DFT results

formula  symmetry  system  theory  remark  result
BaSnF6  Fm-3m  under biaxial strain of -1.6% in the (111) plane  PBEsol  -  energy relative to the unstrained cell 1.149 meV/atom; mean in-plane stress, positive in tension -0.351 GPa
NbP2  C2/m  under biaxial strain of +2% in the (001) plane  HSE06  -  energy relative to the unstrained cell 13.85 meV/atom; mean in-plane stress, positive in tension 6.080 GPa
YScSe  P4/nmm  under biaxial strain of -0.8% in the (001) plane  MACE-MPA-0 (machine-learned potential)  -  energy relative to the unstrained cell 1.407 meV/atom; mean in-plane stress, positive in tension -1.288 GPa
TiMoTaO6  P-31c  [11-20] axis strained by +3%, remaining dimensions unchanged  SevenNet-0 (machine-learned potential)  -  energy relative to the unstrained cell 9.059 meV/atom; uniaxial stress, positive in tension 8.028 GPa
La2Au2CuPt3  Cm  under biaxial strain of -1.2% in the (001) plane  PET-OMat-S (machine-learned potential)  -  energy relative to the unstrained cell 2.361 meV/atom; mean in-plane stress, positive in tension -1.522 GPa
Zr3As4  I-43d  -2.4% uniaxial strain along [001], other dimensions held  SevenNet-0 (machine-learned potential)  -  energy relative to the unstrained cell 5.659 meV/atom; uniaxial stress, positive in tension -4.188 GPa
PdPbI6  R-3m  under biaxial strain of +0.75% in the (0001) plane  r2SCAN-L  -  energy relative to the unstrained cell 0.143 meV/atom; mean in-plane stress, positive in tension 0.110 GPa
scheelite-type LuVO4  I41/a  under uniaxial strain of +1% in the [110] direction  PET-MAD-S 1.6 (machine-learned potential)  -  energy relative to the unstrained cell 0.608 meV/atom; uniaxial stress, positive in tension 1.693 GPa
AgGaP2Se6  P-31c  under biaxial strain of -1% in the (0001) plane  r2SCAN+D3(BJ)  -  energy relative to the unstrained cell 2.019 meV/atom; mean in-plane stress, positive in tension -1.353 GPa
SrWO4  P2/c  [001] axis strained by +3%, remaining dimensions unchanged  MACE-MPA-0+D3(BJ) (machine-learned potential)  -  energy relative to the unstrained cell 7.030 meV/atom; uniaxial stress, positive in tension 5.126 GPa
Cu3Au-type Pt3In  -  under uniaxial strain of +1.6% in the [110] direction  PET-OMAD-S (machine-learned potential)  -  energy relative to the unstrained cell 1.998 meV/atom; uniaxial stress, positive in tension 2.443 GPa
Ba2ZrS2Te2  I4/mmm  under uniaxial strain of -3% in the [001] direction  r2SCAN  -  energy relative to the unstrained cell 7.498 meV/atom; uniaxial stress, positive in tension -2.542 GPa
Nb3HfO8  Pmmm  under uniaxial strain of -2% in the [100] direction  PET-OMAD-S (machine-learned potential)  -  energy relative to the unstrained cell 3.429 meV/atom; uniaxial stress, positive in tension -4.686 GPa
B7N3P3As  Imm2  [001] axis strained by +2.4%, remaining dimensions unchanged  PET-OMAD-S+D3(BJ) (machine-learned potential)  -  energy relative to the unstrained cell 7.480 meV/atom; uniaxial stress, positive in tension 10.65 GPa
blue gold (AuIn2)  -  sheared by +1.8% between the [001] and [110] axes  PBEsol  -  energy relative to the unstrained cell 0.253 meV/atom; shear stress 0.328 GPa
rock-salt TiC  Fm-3m  -0.5% uniaxial strain along [110]  PET-OMAD-S (machine-learned potential)  -  energy relative to the unstrained cell 0.305 meV/atom; uniaxial stress, positive in tension -1.906 GPa
CrRh3  Pm-3m  under biaxial strain of -2% in the (001) plane  r2SCAN  doubtful  energy relative to the unstrained cell 14.24 meV/atom; mean in-plane stress, positive in tension -8.475 GPa
HfRh5  Cmmm  +1.5% biaxial strain in the (100) plane  PET-OMAD-S (machine-learned potential)  -  energy relative to the unstrained cell 6.880 meV/atom; mean in-plane stress, positive in tension 5.043 GPa
In2Cu2Hf2Se5S  Pm  [100] axis strained by +3%, remaining dimensions unchanged  PBEsol  -  energy relative to the unstrained cell 2.846 meV/atom; uniaxial stress, positive in tension 1.392 GPa
CuInSe2  R-3m  under biaxial strain of -1.5% in the (0001) plane  MACE-MPA-0 (machine-learned potential)  -  energy relative to the unstrained cell 3.453 meV/atom; mean in-plane stress, positive in tension -1.802 GPa
CoPt7  Fm-3m  -2% biaxial strain in the (001) plane  MEAM (force field)  -  energy relative to the unstrained cell 9.820 meV/atom; mean in-plane stress, positive in tension -5.640 GPa
GaAl4N2P3  R3m  +1.6% (10-10) biaxial strain, out-of-plane dimension fixed  PBEsol  -  energy relative to the unstrained cell 6.377 meV/atom; mean in-plane stress, positive in tension 3.906 GPa
GaSc2N3  Cmcm  +3% (100) biaxial strain, out-of-plane dimension fixed  r2SCAN  doubtful: two programs disagree under PBEsol  energy relative to the unstrained cell 25.62 meV/atom
WMo11  Immm  sheared by +3.6% between the [001] and [010] axes  EAM (force field)  -  energy relative to the unstrained cell 7.406 meV/atom; shear stress 4.219 GPa